Simulation summary

A surface Rh atom (bonded to 9 Rh, and to Se of the adsorbate; 0.1 Å above the adsorbate-free surface's top heavy atom) beside reacted H2Se (split into Se (on Rh) and 2 × H (on Rh)) on clean Rh(111) (coverage = 1.01/nm2) was studied in PBEsol ΔSCF on r²SCAN+rVV10 geometries (remark: its lab check passed, but had no case like this; other products may be lower), where its core-level Rh 3d5/2 binding energy (from the Fermi level, calibrated to one measured line) equals 307.05 eV and its core-level Rh 3d5/2 binding-energy shift (relative to the substrate's own line) equals -0.16 eV.